r2SCAN+rVV10//rev-vdW-DF2 predicts that CHCHCC* dissociation into CHCC* and CH* on Ru(10-15) (remark: not checked against measurements) has an energy of reaction with all species adsorbed separately of -0.30 eV.